[LDA] polar orthorhombic (Pca21) ZrO2 with Ce on 12.5% of the cation sites, stress-free, one quasi-random Zr28Ce4O64 cell, lowest unconstrained path found for polarization reversal in 32 formula units (remark: not checked against measurements): polarisation switching barrier = 14.7 meV per formula unit
[ωB97M-V//ωB97X-D3(BJ)] gas-phase elimination of an atomic chlorine anion from WOCl4⁻ to leave WOCl3 (remark: not checked against measurements): 0 K dissociation energy = 3.02 eV
[PBEsol (partly with r2SCAN force constants) + T-matrix and Boltzmann transport] rutile SnO2, substitutional Fe impurity at the Sn site (FeSn), charge +1, 3 unpaired electrons, no free-carrier scattering, 1e20 defects/cm³, averaged over directions (remark: the same calculation in r2SCAN missed its lab check on dopants that give free carriers; leaves out scattering by the defect's spin or reorientation; the change in the bonds probably reaches beyond the atoms calculated; sensitive to a small gap between the defect's levels): lattice thermal conductivity at 300 K with defect scattering from the mass difference only = 35.0 W m-1 K-1
[RPBE//rev-vdW-DF2] H loss from adsorbed CH2OH to give CHOH* and H* on β-Mo2N(001) with Mo/N termination (remark: not checked against measurements; the program warned about an electronic state): reaction energy relative to isolated adsorbed species, without coadsorbate interactions = 0.31 eV
[optB88-vdW//r2SCAN+rVV10] clean C54-TiSi2(001) surface, reaction Ru(tmm)(CO)3 → Ru(tmm)(CO)2* + CO* (Ru(tmm)(CO)3 = tricarbonyl(trimethylenemethane)ruthenium) at a full inhibitor layer of (dimethylamino)trimethylsilane (bound by SiMe3(NMe2) → SiC3H9* + C2H6N*; 1.3 per nm²), 1.57 nm² cell (remark: not checked against measurements; from a constrained structure, not a true saddle; the inhibitors move aside, over an unknown barrier; the slab has a lower form): E_TS relative to the separated reactants = -0.87 eV, inhibitor-induced shift in transition-state energy (inhibited minus uninhibited surface, each at its best site) = 1.31 eV
[rev-vdW-DF2] N(CH3)2 on the Si-terminated (110) surface of Mo5Si3: shortest N–Mo bond length between adsorbate and surface = 2.18 Å, d(C–H) in the adsorbate = 1.10 Å, d(C–N) in the adsorbate = 1.48 Å
[HSE] diamond cubic Si (Fd-3m), In on Si's site next to interstitial Si, charge 0, spin 1/2, about Cs symmetry, nucleus: Si with 4 Si at 2.35 to 2.37 Å, 2.8 Å from the atom with the most spin (remark: probably depends on the cell's size): net spin within the atom's Voronoi cell = 0.011 electrons, site-projected net spin of s character (PAW sphere) = 0.009 electrons, p-orbital spin population in the atom's PAW sphere = -0.001 electrons, N_d↑ − N_d↓ in the atom's PAW sphere = 0.001 electrons
[r2SCAN+rVV10//rev-vdW-DF2] the reaction (CH3)3CNH2* → CH3C(CH2)(CH3)NH2* + H* on Ru(0001) precovered with 1.9 (EtCp) per nm², 1.59 nm² cell (remark: the same calculation in rev-vdW-DF2 missed its lab check on clean surfaces' barriers; the clean surface's cell may differ in width): change in apparent activation energy relative to the clean surface, both measured from the gas phase = 0.60 eV
[r2SCAN-D4//ωB97X-D3(BJ)] gas-phase ion-pair formation e⁻ + SnF4(PMe3) → SnF3(PMe3)⁺ (as loosely held pieces) + F⁻ + e⁻ (remark: not checked against measurements): 0 K thermochemical threshold energy = 6.68 eV
[LDA] multilayer MoS2 (N = 4 layers) in AbA/BcB/CaC/AbA registry, sites lettered from the bottom, anions in capitals (remark: not checked against measurements): average electrostatic potential at the atoms of layer 2 relative to those of layer 1 (layers numbered from the bottom) = -68.5 mV, average electrostatic potential at the atoms of layer 3 relative to those of layer 2 (layers numbered from the bottom) = -83.1 mV, average electrostatic potential at the atoms of layer 4 relative to those of layer 3 (layers numbered from the bottom) = -96.4 mV
[PBEsol ΔSCF on r2SCAN geometries] monoclinic HfO2, interstitial W atom (W_i), charge +2, atom: O with 1 W at 2.16 Å, 4 Hf at 2.18 to 2.82 Å and 1 O at 2.60 Å, 2.2 Å from the defect (remark: such values missed their lab check): O 1s XPS chemical shift vs. the equivalent site in the defect-free crystal = 0.85 eV, O 1s core-level binding energy shift relative to the average over O sites in the perfect crystal = 1.09 eV
[r2SCAN+rVV10] cluster of 6 rhodium atoms on a silanized, (101)-oriented α-cristobalite SiO2 substrate with 2.4 trimethylsilyloxy and 2.4 OH groups per square nanometre, lowest form found, unreacted with the surface (remark: this method missed its lab check; may include a change of the surface itself; an atom lies within the surface; rests on an intact structure that is metastable against reacting with the surface): E_frag (4 + 2 atoms, fragments adsorbed) = 3.41 eV, E_frag (3 + 3 atoms, fragments adsorbed) = 3.86 eV